First-principles data

Calculations on Sr2ZnO2I2 in C2/m, #12 with r²SCAN+rVV10 yield a magnetic moment of 0.0 μ_B/atom. Calculations on NaLuMg(CN2)F4 in Pnma, #62 with r²SCAN yield a magnetic moment of 0.0 μ_B/atom. With r²SCAN+rVV10, we obtain for Sr2HgN in P-3m1, #164 a magnetic moment of 0.0 μ_B/atom. Calculations on RbIn4P2 in I4/mmm, #139 with PBEsol yield a magnetic moment of 0.0 μ_B/atom. Calculations on chalcopyrite MgSnAs2 in I-42d, #122 with r²SCAN yield a magnetic moment of 0.0 μ_B/atom. Calculations on Rb3LuGe3O9 in C2 with r²SCAN yield a magnetic moment of 0.0 μ_B/atom. Calculations on CaH2 in P4/nmm, #129 with r²SCAN yield a magnetic moment of 0.0 μ_B/atom. Calculations on Rb2SnCl4 in C2/m, #12 with r²SCAN+rVV10 yield a magnetic moment of 0.0 μ_B/atom. With r²SCAN+rVV10, we obtain for KSrBiBr2 in P4/nmm, #129 a magnetic moment of 0.0 μ_B/atom. Calculations on LaNi2Ge2 in I4/mmm, #139 with r²SCAN+rVV10 yield a magnetic moment of 0.0 μ_B/atom. Calculations on ScTiNi2P2 in P2_1/m, #11 with r²SCAN (remark: the magnetic order is undecided) yield a magnetic moment of 0.1 μ_B/atom. With PBEsol, we obtain for Tl3V5O14 in P31m, #157 a magnetic moment of 0.0 μ_B/atom. With r²SCAN, we obtain for MgInCl3 in R3m, #160 a magnetic moment of 0.0 μ_B/atom. With r²SCAN+rVV10, we obtain for LiSrBiTe in I4/mmm, #139 a magnetic moment of 0.0 μ_B/atom. Calculations on Bi2BrF7 in Imm2, #44 with r²SCAN+rVV10 yield a magnetic moment of 0.0 μ_B/atom. Calculations on Mg2Ir3As in P6_3/mmc, #194 with PBEsol yield a magnetic moment of 0.0 μ_B/atom. Calculations on LiMgPtIn in F-43m, #216 with r²SCAN yield a magnetic moment of 0.0 μ_B/atom. Calculations on TaNi2 in I4/mmm with PBE yield a magnetic moment of 0.0 μ_B/atom. Calculations on Rb2SrZnBi2 in I-4m2 with HSE06 yield a magnetic moment of 0.0 μ_B/atom. Calculations on Y2MgRu2 in I4/mmm, #139 with r²SCAN yield a magnetic moment of 0.0 μ_B/atom. Calculations on Ag3BeTeI3 in R3m, #160 with r²SCAN yield a magnetic moment of 0.0 μ_B/atom. Calculations on KCO2(NO3) in Amm2 with PBEsol yield a magnetic moment of 0.0 μ_B/atom. Calculations on LiCaSb in P6_3/mmc, #194 with r²SCAN yield a magnetic moment of 0.0 μ_B/atom.